According to HSE06 hybrid DFT, Hg on Sn's site in rutile SnO2 (P42/mnm) (charge -1, spin 1/2, about C2h symmetry, nucleus: Sn with 6 O at 2.05 to 2.07 Å, 6.73 Å from the atom with the most spin, mean of 2 alike) (remark: the isotropic part lacks core polarization) has a smallest-magnitude ¹¹⁹Sn A-tensor principal component of -10.6 MHz, a principal ¹¹⁹Sn hyperfine coupling constant of intermediate magnitude of -10.9 MHz and a principal ¹¹⁹Sn hyperfine coupling constant of largest magnitude of -18.3 MHz.